DFT results

| formula | symmetry | case | method | remark | surface energy [J/m2] |
|---|---|---|---|---|---|
| Zr4HfC4(100) surface | I4/m | slab thickness = 11.1 Å | DFT-r2SCAN | - | 2.31 |
| Sn6Cu4AuCo(100) surface | C2/m | slab thickness = 18.7 Å | SG4 | doubtful: it includes the strain energy of another functional's geometry | 1.19 |
| CoPt4Zn | P4/mmm | (110) surface, 5.8 Å film | DFT-r2SCAN | doubtful: it includes the strain energy of another functional's geometry | 2.05 |
| AuCu3In | Imma | (001) surface, 19.1 Å film | PET-MAD-S 1.6 (machine-learned potential) | - | 1.24 |
| CuUAs2(100) surface | P4/nmm | slab thickness = 7.8 Å | DFT-r2SCAN | doubtful: it includes the strain energy of another functional's geometry | 1.15 |
| InCo2Nb2(100) surface | P4/mbm | slab thickness = 10.5 Å | DFT-r2SCAN | - | 2.26 |
| Al5Ni2Ti(100) surface | I4/mmm | slab thickness = 5.9 Å | MEAM (force field) | - | 1.47 |
| Co3Fe2Mn(100) surface | Cmmm | slab thickness = 8.3 Å | DFT-r2SCAN | - | 2.48 |
| Ta2Cr2C3(001) surface | C2/m | slab thickness = 9.7 Å | DFT-r2SCAN | doubtful | 1.93 |
| MoNb2(001) surface | I4/mmm | slab thickness = 14.6 Å | MS-B86bl | doubtful: it includes the strain energy of another functional's geometry | 2.66 |
| NbTa2TiC4(110) surface | P4mm | slab thickness = 4.4 Å | BEEF-vdW | doubtful: it includes the strain energy of another functional's geometry | 1.83 |
| CrNaSe2(11-20) surface | R3m | slab thickness = 3.7 Å | DFT-PBEsol | - | 0.50 |
| NiSrAs2(100) surface | Cmcm | slab thickness = 8.7 Å | vdW-DF | doubtful: it includes the strain energy of another functional's geometry | 0.89 |
| CoAg2Al2 | R3m | (11-20) surface, 8.4 Å film | DFT-HSE06 | doubtful: it includes the strain energy of another functional's geometry | 1.02 |
| Al2NP(010) surface | Cm | slab thickness = 5.2 Å | r²SCAN+D4 | - | 1.36 |
| SrYAgSSe2 | Cmcm | (110) surface, 11.8 Å film | DFT-PBEsol | - | 0.72 |
| V4Cr5 | I4/mmm | (110) surface, 12.2 Å film | mBEEF | doubtful: it includes the strain energy of another functional's geometry | 2.96 |
| GaRuHf(10-10) surface | P-62m | slab thickness = 18.2 Å | AM05 | doubtful: it includes the strain energy of another functional's geometry | 2.58 |
| InCuO3(11-20) surface | R3m | slab thickness = 10.2 Å | DFT-HSE06 | doubtful: it includes the strain energy of another functional's geometry | 0.37 |
| Al4Cu5Co(010) surface | C2/m | slab thickness = 7.9 Å | PET-OMat-S (machine-learned potential) | - | 1.35 |
| Mo6WNb3(010) surface | P21/m | slab thickness = 9.0 Å | DFT-PBEsol | - | 3.01 |
| LuPo | Fm-3m | (110) surface, 8.7 Å film | DFT-r2SCAN | - | 0.53 |
| Hf2N(10-10) surface | P-3m1 | slab thickness = 13.9 Å | r²SCAN+SOC | - | 2.78 |
| PtY5Te4(110) surface | I4/mmm | slab thickness = 11.9 Å | DFT-HSE06 | doubtful: it includes the strain energy of another functional's geometry | 0.47 |
| Au3Ge2(010) surface | P-1 | slab thickness = 10.5 Å | PET-OMat-S (machine-learned potential) | - | 0.39 |
| Zn2Ag2Ca(100) surface | I4/mmm | slab thickness = 8.3 Å | DFT-HSE06 | doubtful: it includes the strain energy of another functional's geometry | 0.79 |
| VTiO4(110) surface | C2221 | slab thickness = 13.8 Å | DFT-r2SCAN | - | 0.84 |
| Sc2MnNiO6 | P21/c | (010) surface, 8.0 Å film | DFT-PBEsol | not the ground state | 1.59 |
| HgBa2O2Br2(010) surface | C2/m | slab thickness = 4.2 Å | DFT-PBEsol | - | 0.37 |
| Ta4C2SbAs(11-20) surface | P-6m2 | slab thickness = 5.0 Å | r²SCAN+SOC | doubtful: it includes the strain energy of another functional's geometry | 2.07 |
| AgPtY(010) surface | Cmcm | slab thickness = 14.3 Å | MACE-MPA-0 (machine-learned potential) | - | 1.29 |
| Al5Mn(10-10) surface | P6322 | slab thickness = 12.4 Å | DFT-r2SCAN | doubtful: it includes the strain energy of another functional's geometry | 1.67 |